Simulation summary

Formula & System & Method & Remark & ¹⁷O C_Q [MHz] \\
\hline
amorphous InGaZnO4 & O atom (bonded to 1 In, 1 Ga and 2 Zn at 1.95 to 2.10 Å), defect-free quenched configuration #1 & r2SCAN with semicore states & such values missed their lab check; a learned potential made the glass & -1.82 \\